First-principles data

Compound	Symmetry	System	Functional	Result
wurtzite AlN	#186	gallium on the aluminum site paired with the hydrogen interstitial	PBE0	trap level E_t − E_v (-1/+1) 3.59 eV
ordered Mg0.5Zn0.5Se	#31	hydrogen interstitial	r²SCAN+rVV10 with HSE06 band edges	trap level E_t − E_v (-1/+1) 1.64 eV; trap depth E_c − E_t (-1/+1) 1.34 eV